Q: What does PBEsol at r2SCAN's lattice give for an As-on-Ga antisite defect next to B incorporated on the Ga sublattice (As(Ga)–B(Ga)) in ZB gallium(III) arsenide (charge 0, Cs symmetry, local vibrational mode: the highest of 3)?
A: The harmonic wavenumber (64-site cell, one k-point) is 541 cm-1.

Task: estimate the r2SCAN+rVV10 result for the band of the antisymmetric Ru-O stretch of O bonded to C and three Ru (mixed with the skeletal bend at Ru bonded to O and 9 Ru; 2 modes per cell) at the reacting site before the step OMe* → H2C=O* + H* (earlier: OMe is adsorbed alone) on bare Ru(0001) surface (1.0 nm² cell) (remark: such values missed their lab check in r2SCAN+rVV10).
Answer: harmonic wavenumber (intensity-weighted mean) 333 cm-1 and harmonic wavenumber with D in place of H 320 cm-1

Task: estimate the r2SCAN+rVV10 result for the band of the N-H stretch of weakly hydrogen-bonded NH2 bonded to Hf and Si (the lower in wavenumber of 2 such; one mode per cell) at the reacting site after the step N-H* + Hf(NEtMe)4 → N-Hf(NEtMe)3* + HNEtMe on α-cristobalite SiO2(101) with 4.9 NH2 per nm² (1.6 nm² cell) (remark: such values missed their lab check in r2SCAN+rVV10; one of several forms of this termination; the product may have lower forms).
Answer: harmonic wavenumber 3314 cm-1 and harmonic wavenumber with D in place of H 2407 cm-1

Task: estimate the GGA-PBEsol result for the band of the antisymmetric deformation of CH3 bonded to N (the higher in wavenumber of 2 such; 2 modes per cell) at the reacting site before the step NMe2* → MeN=CH2* + H* (earlier: NMe2 is adsorbed alone) on bare Mo(110) (1.1 nm² cell) (remark: such values missed their lab check in r2SCAN+rVV10).
Answer: harmonic wavenumber (intensity-weighted mean) 1409 cm-1

Q: What does rev-vdW-DF2 give for the band of the Ge-Si stretch of SiH3 bonded to Ge (one mode per cell) at the reacting site after the step SiH4(g) → SiH3* + H* (at two bonded surface atoms (bare Ge and bare Ge)) on otherwise H-terminated Si(110) (1.3 nm² cell) (remark: the product may have lower forms)?
A: The harmonic wavenumber is 327 cm-1.

Q: What does GGA-PBEsol give for the band of the N-H stretch of hydrogen-bonded NH2 bonded to Hf and Si (one mode per cell) at the reacting site before the step N-HfCl(NH2)2* + NH3 → N-Hf(NH2)3* + HCl (earlier: HfCl4 binds at N-H and loses Cl as HCl, then NH3 replaces the grafted group's Cl with NH2, releasing HCl (twice)) on β-Si₃N₄(0001) (NH₂: 6.0 nm⁻², NH: 6.0 nm⁻²) (1.5 nm² cell) (remark: such values missed their lab check in r2SCAN+rVV10)?
A: The harmonic wavenumber is 2963 cm-1.

Task: estimate the r2SCAN+rVV10 result for the band of the Hf-O stretch of OH bonded to two Hf (the lower in wavenumber of 2 such; one mode per cell) at the reacting site after the step O-H* + HfBr4 → O-HfBr3* + HBr on (-111) facet of monoclinic HfO₂ hydroxylated to 2.3 terminal and 2.3 bridging OH sites per nm² (1.3 nm² cell) (remark: such values missed their lab check in r2SCAN+rVV10; the product may have lower forms; less sure, as it couples to atoms that were held).
Answer: harmonic wavenumber 437 cm-1 and harmonic wavenumber with D in place of H 423 cm-1

Task: estimate the PBEsol at r2SCAN's lattice result for a P-on-Ga antisite defect (P(Ga)) in zinc-blende gallium(III) phosphide (charge 0, C3v symmetry, local vibrational mode: the highest of 3, 2-fold degenerate).
Answer: harmonic wavenumber (64-site cell, one k-point) 442 cm-1